Simulation summary

formula, space group, case, method, remark, common logarithm of the permeability coefficient in atoms per metre per second at 100 °C, common logarithm of the permeability coefficient in atoms per metre per second at 400 °C, common logarithm of the permeability coefficient in atoms per metre per second at 800 °C
WC (tungsten carbide), "P-6m2, hexagonal", "O diffusing interstitially, in the fastest direction, along [001], under 1 bar each of H2O and H2, as if the solution stayed dilute and no compound formed", PBEsol + harmonic transition-state theory on rescaled r2SCAN geometries and vibrations, not checked against measurements; a lower path may have been missed, -78.6, -34.3, -13.7